Computed values

1. In2Ga2AlN5 (space group Imm2, no. 44), +1% equibiaxial strain in (001): DFT (PBEsol) computed min. direct gap 0.870 eV
2. ordered AlP0.8Sb0.2 (space group Imm2, no. 44): HSE06@PBE computed min. direct gap 1.235 eV
3. Mg2PBr (space group R3m, no. 160): GW (G0W0 from PBE) computed min. direct gap 1.371 eV
4. ZrS3, 2D sheet: HSEsol computed min. direct gap 1.973 eV